## stannous oxide (No. 87), -2.4% (100) biaxial strain
r²SCAN+rVV10 results
hole mass (harmonic mean over directions): 0.801 m_e
energy relative to the unstrained cell: 4.426 meV/atom
mean in-plane stress, positive in tension: -1.302 GPa

## Al4PAsBiSb (No. 6)
vdW-DF3-opt2 results
hole mass (harmonic mean over directions): 0.135 m_e

## C3H12AlN (R3m), +1.2% biaxial strain in the (11-20) plane
r2SCAN results
remark: doubtful
hole mass (harmonic mean over directions): 3.518 m_e

## Be2Zn5S7 (No. 160), +3% (0001) biaxial strain
PBEsol+D4 results
hole mass (harmonic mean over directions): 0.517 m_e
energy relative to the unstrained cell: 15.85 meV/atom
mean in-plane stress, positive in tension: 4.657 GPa

## CdSn2ZnO4 (Imm2)
vdW-DF-cx results
remark: doubtful
hole mass (harmonic mean over directions): 0.702 m_e

## GaSiO3 (No. 162)
BLYP results
hole mass (harmonic mean over directions): 0.533 m_e

## Na2ScBiSe2S2 (P2/m)
LAK results
hole mass (harmonic mean over directions): 0.458 m_e
median energy of the optical transitions: 4.908 eV

## BeZn3Se4 (No. 215), +3% axial strain in the [001] direction
PBEsol results
hole mass (harmonic mean over directions): 0.304 m_e
energy relative to the unstrained cell: 3.596 meV/atom
uniaxial stress, positive in tension: 1.885 GPa

## M-fergusonite lutetium orthoniobate, -1% axial strain in the [010] direction
PBEsol results
hole mass (harmonic mean over directions): 1.769 m_e
energy relative to the unstrained cell: 0.773 meV/atom
uniaxial stress, positive in tension: -2.135 GPa

## As4GeS8 (No. 216), external pressure of 4.5 GPa
PBEsol results
hole mass (harmonic mean over directions): 0.576 m_e
median energy of the optical transitions: 3.542 eV

## H3PS4 (Cm)
PBEsol+D3(BJ) results
hole mass (harmonic mean over directions): 1.490 m_e

## ordered Hf0.8Zr0.2Se2, two-dimensional structure, biaxial strain ε∥ = +3%
PBEsol results
hole mass (harmonic mean over directions): 0.178 m_e
energy relative to the unstrained cell: 17.71 meV/atom
mean in-plane stress, positive in tension: 2.235 N/m